According to r2SCAN+rVV10 with HSE06 band edges, a P self-interstitial in cubic InP (space group F-43m, #216) has a number of unpaired electrons in the +3 charge state of 0.00, a number of unpaired electrons in the +2 charge state of 1, a number of unpaired electrons in the +1 charge state of 0.00, a number of unpaired electrons in the 0 charge state of 1 and a number of unpaired electrons in the -1 charge state of 0.00.
According to r2SCAN, a random alloy of Y3In3WO12 (space group R-3, #148) has a formation energy from the elements of -2.77 eV per atom.
According to r2SCAN, a vacancy of Si next to interstitial H in HfSiO4 (space group I41/amd) (remark: the host may rearrange around v_Si–H_i(0)) has a (3-/0) level relative to the valence band maximum of 1.77 eV.
At the r2SCAN level, a (100)-oriented orthorhombic LaTaO4 surface (space group Cmc21, #36) (LaTaO4-terminated, with LaTaO4 beneath) shows a shift of the outer La atoms toward the vacuum, relative to the slab midplane of -0.16 Å and a shift of the outer Ta atoms toward the vacuum, relative to the slab midplane of -0.12 Å.